Task: estimate the PBEsol result for Zn migration by the vacancy mechanism in wurtzite BeO [P63mc] (path: the lowest for long-range travel within one plane, on Be's site, paired with a vacancy of Be, charge -2) (remark: a rival form or path lies close; not checked against measurements).
Answer: ΔV_m (> 0 if the migration barrier rises under compression) -0.4 Å³, biaxial strain sensitivity of the activation energy for migration, (001) plane, tension positive 5 meV/%, min. dE_m/dε over orientations (uniaxial stress ∥ [100], tensile ε > 0) -38 meV/% and maximum strain derivative of the migration barrier over orientations, uniaxial stress along [100] (tensile strain positive) 66 meV/%